Simulation summary

We ran r2SCAN+rVV10 on BiSc(BO3)2 in R-3 and found that its shear elastic modulus is 64 GPa and its Young's modulus E is 169 GPa. When tetragonal GaHf2 in I4/mcm, #140 is calculated with r2SCAN+rVV10, the shear elastic modulus is 75 GPa and the Young's modulus E is 188 GPa. When Ba2Ag4Cd5 in Fmmm is calculated with r2SCAN, the shear elastic modulus is 16 GPa and the Young's modulus E is 43 GPa. When tetragonal Ag2Al2La in P4/nmm, #129 is calculated with r2SCAN, the shear elastic modulus is 34 GPa and the Young's modulus E is 90 GPa. We ran r2SCAN on monoclinic Fe3Si2Zr in C2/m, #12 and found that its shear elastic modulus is 75 GPa and its Young's modulus E is 193 GPa. When Sn8Ge15RuO48 in P1 is calculated with r2SCAN, the shear elastic modulus is 47 GPa and the Young's modulus E is 118 GPa. When orthorhombic ErFeO3 is calculated with r2SCAN, the shear elastic modulus is 90 GPa and the Young's modulus E is 235 GPa. We ran PBEsol on tetragonal ordered Hg0.5Cd0.5Te in P-4m2, #115 and found that its shear elastic modulus is 14 GPa and its Young's modulus E is 38 GPa. We ran PBEsol on hexagonal GaOTi2 in P6_3/mmc, #194 and found that its shear elastic modulus is 84 GPa and its Young's modulus E is 217 GPa. We ran r2SCAN on triclinic Mo8O48Sc15Zr in P1, #1 and found that its shear elastic modulus is 85 GPa and its Young's modulus E is 221 GPa. When orthorhombic NbReSi in Ima2, #46 is calculated with r2SCAN, the shear elastic modulus is 115 GPa and the Young's modulus E is 300 GPa. We ran r2SCAN+U on triclinic Cu7FeO48Y24 in P-1, #2 and found that its shear elastic modulus is 68 GPa and its Young's modulus E is 178 GPa. When monoclinic Ce4F24Na4PbRb7 in P2, #3 is calculated with r2SCAN+U, the shear elastic modulus is 15 GPa and the Young's modulus E is 39 GPa. We ran r2SCAN on YbMgAu in Pnma and found that its shear elastic modulus is 26 GPa and its Young's modulus E is 68 GPa. We ran r2SCAN on cubic Al3Si in Pm-3m, #221 and found that its shear elastic modulus is 21 GPa and its Young's modulus E is 59 GPa. When cubic AgCu4Zr in F-43m, #216 is calculated with r2SCAN+rVV10, the shear elastic modulus is 73 GPa and the Young's modulus E is 189 GPa. When T′-phase CuLa2O4 is calculated with r2SCAN, the shear elastic modulus is 65 GPa and the Young's modulus E is 168 GPa. When CuLa2O4 (Cmce) is measured, the shear modulus is 63 GPa (ceramic, corrected to zero porosity) and the Young's modulus is 161.1 GPa (ceramic, corrected to zero porosity). When monoclinic Rh3Te4 in C2/m, #12 is calculated with r2SCAN+rVV10, the shear elastic modulus is 42 GPa and the Young's modulus E is 109 GPa. When MoSi in P213 is calculated with r2SCAN, the shear elastic modulus is 126 GPa and the Young's modulus E is 319 GPa. We ran r2SCAN on Th4Ni2InGe4 in C2/m and found that its shear elastic modulus is 34 GPa and its Young's modulus E is 91 GPa. When Bi2TeBr in R-3m is calculated with r2SCAN+rVV10, the shear elastic modulus is 12 GPa and the Young's modulus E is 30 GPa. We ran r2SCAN on Hf4PdC3 in P63/mmc and found that its shear elastic modulus is 110 GPa and its Young's modulus E is 279 GPa. When tetragonal GeLi2PbS4 in I-42m, #121 is calculated with r2SCAN, the shear elastic modulus is 20 GPa and the Young's modulus E is 51 GPa. We ran r2SCAN+rVV10 on Ge3TeS2 in C2/m and found that its shear elastic modulus is 18 GPa and its Young's modulus E is 44 GPa. We ran r2SCAN on FeSi-type AlPt and found that its shear elastic modulus is 83 GPa and its Young's modulus E is 219 GPa. We ran r2SCAN on orthorhombic AlLaPt2 in Pnma, #62 and found that its shear elastic modulus is 34 GPa and its Young's modulus E is 94 GPa. When orthorhombic PtSY2 in Cmcm, #63 is calculated with r2SCAN, the shear elastic modulus is 46 GPa and the Young's modulus E is 119 GPa. When orthorhombic K3PS4 in Pnma, #62 is calculated with r2SCAN, the shear elastic modulus is 11 GPa and the Young's modulus E is 27 GPa. When hcp Ru is calculated with r2SCAN, the shear elastic modulus is 209 GPa and the Young's modulus E is 520 GPa. Measurements on it find a shear modulus of 172 GPa and a Young's modulus of 414 GPa (annealed). When orthorhombic BMn2 is calculated with r2SCAN, the shear elastic modulus is 181 GPa and the Young's modulus E is 428 GPa. We ran r2SCAN on cubic GeMo in P2_13, #198 and found that its shear elastic modulus is 116 GPa and its Young's modulus E is 292 GPa. We ran r2SCAN on orthorhombic FeMoTa4 in Cmmm, #65 and found that its shear elastic modulus is 99 GPa and its Young's modulus E is 257 GPa.